DFT results

compound  case  method  remark  result
AlN(0001), with NH2 on three in four of the top Al atoms and NH3 on the rest, carrying the product of Ru(tmm)(CO)3 → Ru(tmm)(CO)2* + CO  H2 adsorbed, supercell area of 1.00 nm²  r²SCAN+rVV10  the polar slab has an unscreened field; the precursor's own reaction is doubtful  Δμ$_z$ of the cell on adsorption, with z along the outward normal and positive meaning positive end outward 0.01 e Å; ZPE correction to the adsorption energy 0.04 eV; harmonic ΔS of adsorption at 250 °C and 1 bar -62 J/(mol K)
bare Pt(111) slab  MoO2Cl2 adsorbed, supercell area of 1.07 nm²  r²SCAN+rVV10  its electronic state is in doubt; the adsorbed molecule has a nearly broken bond  Δμ$_z$ of the cell on adsorption, with z along the outward normal and positive meaning positive end outward -0.10 e Å; work function change upon adsorption 0.18 eV; ZPE correction to the adsorption energy 0.01 eV; harmonic ΔS of adsorption at 250 °C and 1 bar -184 J/(mol K)
bare Si(100), with buckled dimers (p(2×2))  SiH3Cl adsorbed, 1.18 nm² cell  r²SCAN+rVV10  -  Δμ$_z$ of the cell on adsorption, with z along the outward normal and positive meaning positive end outward 0.34 e Å; ZPE correction to the adsorption energy 0.02 eV; harmonic ΔS of adsorption at 250 °C and 1 bar -135 J/(mol K)
hydroxylated wurtzite ZnO(0001), with 5.6 bridging OH per nm²  (dimethylamino)trimethylsilane adsorbed, 1.08 nm² cell  r²SCAN+rVV10  includes a rearrangement of the surface; the polar slab has an unscreened field  Δμ$_z$ of the cell on adsorption, with z along the outward normal and positive meaning positive end outward 0.25 e Å; ZPE correction to the adsorption energy 0.06 eV; harmonic ΔS of adsorption at 250 °C and 1 bar -209 J/(mol K)
methylated amorphous SiO$_2$ with 2.8 Si-CH$_3$/nm² and 1.4 OH/nm² (model of SiOCH)  MoO2Br2 adsorbed, supercell area of 1.45 nm²  r²SCAN+rVV10  one patch of a glass that a learned potential made; the slab may have a lower form  Δμ$_z$ of the cell on adsorption, with z along the outward normal and positive meaning positive end outward -0.03 e Å; ZPE correction to the adsorption energy 0.03 eV; harmonic ΔS of adsorption at 250 °C and 1 bar -183 J/(mol K)
Si0.5Ge0.5(100)-(2×1), with one Cl on each dimer atom  Ge2H6 adsorbed, 1.22 nm² cell  r²SCAN+rVV10  a lower, reacted state exists; one random arrangement of the alloy  Δμ$_z$ of the cell on adsorption, with z along the outward normal and positive meaning positive end outward -0.03 e Å; ZPE correction to the adsorption energy 0.02 eV; harmonic ΔS of adsorption at 250 °C and 1 bar -139 J/(mol K)
bare TiN(100) surface  H2 adsorbed on a full inhibitor layer of 3-hexyne (bound by hexyne → C6H9* + ½ H2; 2.8 per nm²), supercell area of 1.78 nm²  r²SCAN+rVV10  -  Δμ$_z$ of the cell on adsorption, with z along the outward normal and positive meaning positive end outward 0.00 e Å; work function change upon adsorption 0.00 eV; ZPE correction to the adsorption energy 0.13 eV; harmonic ΔS of adsorption at 250 °C and 1 bar -111 J/(mol K)
amorphous WO$_3$ surface bearing 4.1 OH groups per square nanometer, a model of the native oxide on W metal  tricarbonyl(trimethylenemethane)ruthenium adsorbed, supercell area of 1.46 nm²  r²SCAN+rVV10  one patch of a glass that a learned potential made  Δμ$_z$ of the cell on adsorption, with z along the outward normal and positive meaning positive end outward 0.06 e Å; ZPE correction to the adsorption energy 0.02 eV; harmonic ΔS of adsorption at 250 °C and 1 bar -176 J/(mol K)
hydroxylated monoclinic ZrO2(-111), with 4.5 bridging OH per nm²  dichlorobis(cyclopentadienyl)hafnium adsorbed, 1.33 nm² cell  r²SCAN+rVV10  includes a rearrangement of the surface  Δμ$_z$ of the cell on adsorption, with z along the outward normal and positive meaning positive end outward 0.19 e Å; ZPE correction to the adsorption energy 0.02 eV; harmonic ΔS of adsorption at 250 °C and 1 bar -199 J/(mol K)
amorphous TiO$_2$ with 4.1 OH/nm²  (cyclopentadienyl)trimethoxohafnium adsorbed, supercell area of 1.46 nm²  r²SCAN+rVV10  one patch of a glass that a learned potential made  Δμ$_z$ of the cell on adsorption, with z along the outward normal and positive meaning positive end outward 0.68 e Å; ZPE correction to the adsorption energy 0.16 eV; harmonic ΔS of adsorption at 250 °C and 1 bar -306 J/(mol K)
bare Ru(0001) slab  triethylaluminium adsorbed, supercell area of 1.01 nm²  r²SCAN+rVV10  -  Δμ$_z$ of the cell on adsorption, with z along the outward normal and positive meaning positive end outward 0.57 e Å; work function change upon adsorption -1.06 eV; ZPE correction to the adsorption energy -0.04 eV; harmonic ΔS of adsorption at 250 °C and 1 bar -218 J/(mol K)
SiC (4H polytype, (0001) surface, one H bound to each top Si)  butanethiol adsorbed, supercell area of 0.98 nm²  r²SCAN+rVV10  on the hexagonally stacked one of this polytype's two terraces  Δμ$_z$ of the cell on adsorption, with z along the outward normal and positive meaning positive end outward -0.09 e Å; ZPE correction to the adsorption energy 0.01 eV; harmonic ΔS of adsorption at 250 °C and 1 bar -159 J/(mol K)